Calculated properties

bare TiC(100) surface, ordered monolayer of the thiol C4H10S (R-SH → RS* + ½ H2, R = butyl), 5.36 molecules/nm², 1 per cell by BEEF-vdW on rev-vdW-DF2 geometries (remark: not checked against measurements) -> grafting energy per molecule from the vapour onto the ungrafted surface (favourable when negative) -0.51 eV, substrate workfunction (WF) before SAM deposition 4.64 eV
pristine Mo(110), ordered monolayer of the carboxylic acid C12H22O2 (R-COOH → RCOO* + ½ H2, R = undec-10-enyl), 3.58 molecules/nm², 1 per cell by optB88-vdW on rev-vdW-DF2 geometries (remark: not checked against measurements; a carboxylate has bent over, and binds through its carbon too) -> grafting energy per molecule from the vapour onto the ungrafted surface (favourable when negative) -3.52 eV
bare rutile GeO2(110), ordered monolayer of the amine C12H27N (R-NH2 → RNH2*, R = dodecyl), 4.2 molecules/nm², 3 per cell by r²SCAN+rVV10 on rev-vdW-DF2 geometries (remark: not checked against measurements; sensitive to the slab's thickness; not every molecule is bonded to the surface) -> grafting energy per molecule from the vapour onto the ungrafted surface (favourable when negative) -2.44 eV
bare WC(0001), ending in W, ordered monolayer of the phosphonic acid C12H27O3P (R-PO(OH)2 → RPO3H* + ½ H2, R = dodecyl), 3.42 molecules per nm², 1 per cell by BEEF-vdW on rev-vdW-DF2 geometries (remark: not checked against measurements) -> grafting energy per molecule from the vapour onto the ungrafted surface (favourable when negative) -2.92 eV, substrate workfunction (WF) before SAM deposition 5.09 eV
bare rutile SnO2(110), ordered monolayer of the thiol C6H6S (R-SH → RS* + H*, R = phenyl, H* on a surface anion), 4.66 molecules/nm², 2 per cell by r²SCAN+rVV10 on rev-vdW-DF2 geometries (remark: not checked against measurements; sensitive to the slab's thickness) -> grafting energy per molecule from the vapour onto the ungrafted surface (favourable when negative) -1.71 eV
Si(111), with one OH on each top Si atom, ordered monolayer of the aminosilane C12H29NSi (O-H* + R-SiMe2(NMe2) → O-SiMe2R* + HNMe2, R = octyl), 2.61 molecules per nm², 1 per cell by rev-vdW-DF2 (remark: not checked against measurements) -> grafting energy per molecule from the vapour onto the ungrafted surface (favourable when negative) -1.26 eV, reaction energy per unit area relative to the uncoated surface and gas-phase molecules (negative = favorable) -3.3 eV/nm²
pristine Rh(111), ordered monolayer of the thiol C11H25NS (R-SH → RS* + ½ H2, R = 11-aminoundecyl), 5.36 molecules/nm², 1 per cell by rev-vdW-DF2 (remark: not checked against measurements) -> grafting energy per molecule from the vapour onto the ungrafted surface (favourable when negative) -2.77 eV, reaction energy per unit area relative to the uncoated surface and gas-phase molecules (negative = favorable) -14.9 eV/nm², substrate workfunction (WF) before SAM deposition 5.46 eV
bare AlN(10-10), ordered monolayer of the thiol C12H10S (R-SH → RS* + H*, R = biphenyl-4-yl, H* on a surface anion), 2.59 molecules per nm², 2 per cell by optB88-vdW on rev-vdW-DF2 geometries (remark: not checked against measurements) -> grafting energy per molecule from the vapour onto the ungrafted surface (favourable when negative) -3.98 eV
bare TiN(100) surface, ordered monolayer of the carboxylic acid C12H24O3 (R-COOH → RCOO* + ½ H2, R = 11-hydroxyundecyl), 3.2 molecules/nm², 2 per cell by optB88-vdW on rev-vdW-DF2 geometries (remark: not checked against measurements) -> grafting energy per molecule from the vapour onto the ungrafted surface (favourable when negative) -3.72 eV
bare Cu(110), ordered monolayer of the carboxylic acid C13H26O2 (R-COOH → RCOO* + ½ H2, R = dodecyl), 5.58 molecules per nm², 1 per cell by rev-vdW-DF2 (remark: not checked against measurements; a thicker slab binds a little more weakly) -> grafting energy per molecule from the vapour onto the ungrafted surface (favourable when negative) -2.02 eV, reaction energy per unit area relative to the uncoated surface and gas-phase molecules (negative = favorable) -11.3 eV/nm²
pristine Ta(110), ordered monolayer of the carboxylic acid C12H24O2 (R-COOH → RCOO* + ½ H2, R = undecyl), 5.21 molecules/nm², 2 per cell by BEEF-vdW on rev-vdW-DF2 geometries (remark: not checked against measurements; a carboxylate has bent over, and binds through its carbon too) -> grafting energy per molecule from the vapour onto the ungrafted surface (favourable when negative) -3.22 eV
pristine Al(111), ordered monolayer of the alkyne C20H38 (R-C≡CH → RCC* + ½ H2, R = octadecyl), 4.84 molecules/nm², 1 per cell by BEEF-vdW on rev-vdW-DF2 geometries (remark: not checked against measurements; a thicker slab binds a little more weakly) -> grafting energy per molecule from the vapour onto the ungrafted surface (favourable when negative) -1.34 eV
hydroxylated α-Al2O3(1-102) with 4.1 terminal and 4.1 bridging OH per nm², ordered monolayer of the aminosilane C8H21NSi (O-H* + R-SiMe2(NMe2) → O-SiMe2R* + HNMe2, R = butyl), 2.05 molecules/nm², 1 per cell by r²SCAN+rVV10 on rev-vdW-DF2 geometries (remark: not checked against measurements) -> grafting energy per molecule from the vapour onto the ungrafted surface (favourable when negative) -1.31 eV
pristine Co(0001), ordered monolayer of the thiol C18H38S (R-SH → RS* + ½ H2, R = octadecyl), 4.76 molecules/nm², 1 per cell by rev-vdW-DF2 (remark: not checked against measurements) -> grafting energy per molecule from the vapour onto the ungrafted surface (favourable when negative) -3.15 eV, reaction energy per unit area relative to the uncoated surface and gas-phase molecules (negative = favorable) -15.0 eV/nm², substrate workfunction (WF) before SAM deposition 5.22 eV
pristine Ir(111), ordered monolayer of the carboxylic acid C11H5F17O2 (R-COOH → RCOO* + ½ H2, R = 1H,1H,2H,2H-perfluorodecyl), 3.14 molecules/nm², 2 per cell by BEEF-vdW on rev-vdW-DF2 geometries (remark: not checked against measurements; a thicker slab probably binds a little more strongly) -> grafting energy per molecule from the vapour onto the ungrafted surface (favourable when negative) -1.30 eV
hexagonal La2O3, clean (0001) surface, ordered monolayer of the carboxylic acid C11H5F17O2 (R-COOH → RCOO* + H*, R = 1H,1H,2H,2H-perfluorodecyl, H* on a surface anion), 2.99 molecules/nm², 2 per cell by r²SCAN+rVV10 on rev-vdW-DF2 geometries (remark: not checked against measurements; includes a rearrangement of the surface) -> grafting energy per molecule from the vapour onto the ungrafted surface (favourable when negative) -2.83 eV
bare NiAl(110) surface, ordered monolayer of the sulfonic acid C18H38O3S (R-SO3H → RSO3* + ½ H2, R = octadecyl), 4.33 molecules/nm², 1 per cell by BEEF-vdW on rev-vdW-DF2 geometries (remark: not checked against measurements) -> grafting energy per molecule from the vapour onto the ungrafted surface (favourable when negative) -2.92 eV, substrate workfunction (WF) before SAM deposition 4.93 eV
bare monoclinic ZrO2(-111), ordered monolayer of the thiol C12H23F3S (R-SH → RS* + H*, R = 12,12,12-trifluorododecyl, H* on a surface anion), 2.25 molecules per nm², 1 per cell by optB88-vdW on rev-vdW-DF2 geometries (remark: not checked against measurements) -> grafting energy per molecule from the vapour onto the ungrafted surface (favourable when negative) -2.88 eV
pristine Ag(111), ordered monolayer of the carboxylic acid C7H6O2 (R-COOH → RCOO* + ½ H2, R = phenyl), 4.63 molecules/nm², 2 per cell by rev-vdW-DF2 (remark: not checked against measurements) -> grafting energy per molecule from the vapour onto the ungrafted surface (favourable when negative) -0.66 eV, reaction energy per unit area relative to the uncoated surface and gas-phase molecules (negative = favorable) -3.1 eV/nm², substrate workfunction (WF) before SAM deposition 4.78 eV
bare GaN(10-10) surface, ordered monolayer of the phosphonic acid C7H9O3P (R-PO(OH)2 → RPO3H* + H*, R = benzyl, H* on a surface anion), 2.43 molecules/nm², 2 per cell by rev-vdW-DF2 (remark: not checked against measurements; protons moved, so the layer isn't quite the equation's product) -> grafting energy per molecule from the vapour onto the ungrafted surface (favourable when negative) -5.69 eV, reaction energy per unit area relative to the uncoated surface and gas-phase molecules (negative = favorable) -13.8 eV/nm²
α-quartz SiO2(10-10) with 7.6 vicinal silanols per nm², ordered monolayer of the silanetriol C10H7F17O3Si (O-H* + R-Si(OH)3 → O-Si(OH)2R* + H2O, R = 1H,1H,2H,2H-perfluorodecyl), 3.82 molecules/nm², 1 per cell by r²SCAN+rVV10 on rev-vdW-DF2 geometries (remark: not checked against measurements; the silanes aren't cross-linked) -> grafting energy per molecule from the vapour onto the ungrafted surface (favourable when negative) -1.35 eV
bare wurtzite ZnO(10-10), ordered monolayer of the sulfonic acid C8H18O3S (R-SO3H → RSO3* + H*, R = octyl, H* on a surface anion), 2.98 molecules per nm², 1 per cell by BEEF-vdW on rev-vdW-DF2 geometries (remark: not checked against measurements) -> grafting energy per molecule from the vapour onto the ungrafted surface (favourable when negative) -3.14 eV
pristine Re(0001), ordered monolayer of the carboxylic acid C9H18O2 (R-COOH → RCOO* + ½ H2, R = octyl), 3.81 molecules/nm², 1 per cell by BEEF-vdW on rev-vdW-DF2 geometries (remark: not checked against measurements) -> grafting energy per molecule from the vapour onto the ungrafted surface (favourable when negative) -1.63 eV, substrate workfunction (WF) before SAM deposition 5.24 eV
pristine Pt(111), ordered monolayer of the alkyne C10H18 (R-C≡CH → RCC* + ½ H2, R = octyl), 5 molecules/nm², 1 per cell by rev-vdW-DF2 (remark: not checked against measurements) -> grafting energy per molecule from the vapour onto the ungrafted surface (favourable when negative) -1.83 eV, reaction energy per unit area relative to the uncoated surface and gas-phase molecules (negative = favorable) -9.1 eV/nm², substrate workfunction (WF) before SAM deposition 5.99 eV